Crystal, Case, Method, Shortest bond from adsorbate N to surface Ru [Å]
benzotriazole adsorbed on bare Ru(0001), "adsorbed without dissociation, 0.99/nm²", vdW-DF2, 2.20